Computed values

- NbVF6 (P-1): r2SCAN+U+rVV10 density 3.99 g/cm³, energy above competing phases -7 meV/atom
- Ba2(OH)4·3H2O (Pm): HSE computed least direct gap 6.37 eV
- AlGaBaTe4 (P4/nbm): r2SCAN+rVV10 net moment 0.00 μB per atom
- CrNiPr2Sr2O8 (Amm2): r2SCAN+U density 6.32 g/cm³, energy above competing phases -2 meV/atom
- BiMg2K2Sb (P4/nmm): an optimally tuned hybrid (PBE-based) tuned share of exact exchange at short range 38.8 %, spread of the Wannier function that it's tuned on 3.81 Å²
- Rb2PbAs2 (Ibam): HSE computed least direct gap 1.21 eV, density 4.53 g/cm³, energy above competing phases 59 meV/atom
- HfNiGe (Pnma): r²SCAN density 11.36 g/cm³, energy above competing phases 42 meV/atom, cohesive energy 5.75 eV/atom, states at Fermi level 0.12 per eV per atom
- PtPb2I6 (P-1): r2SCAN+rVV10 net moment 0.00 μB per atom
- VMnO3 (Pna2_1): r²SCAN energy of formation -2.38 eV per atom
- HfCaO3 (R3c): an optimally tuned hybrid (PBE-based) tuned share of exact exchange at short range 27.8 %, spread of the Wannier function that it's tuned on 1.13 Å²
- NH4NiBr3 (I4/mcm): r²SCAN largest atomic moment 1.46 μB, magnetisation 0.00 T, lead of parallel spins over the best other order -211 meV per magnetic atom
- V4CeB4 (Immm): r²SCAN (remark: the magnetic order is undecided) largest atomic moment 0.73 μB, magnetisation 0.00 T, size of the spin polarisation at Fermi level 0.0 %, lead of parallel spins over the best other order -2 meV per magnetic atom